Simulation summary

1. intermetallic CaCu3PdZn2 in Fmm2, (001) biaxial strain, ε_∥ = +1.6%, ε_⊥ = 0: SevenNet-0 (machine-learned potential) energy relative to the unstrained cell 4.935 meV/atom, mean in-plane stress, positive in tension 2.965 GPa
2. ordered HgS0.25Te0.75 in P-43m, -1.5% (001) biaxial strain: Stillinger-Weber (force field) energy relative to the unstrained cell 2.391 meV/atom, mean in-plane stress, positive in tension -0.814 GPa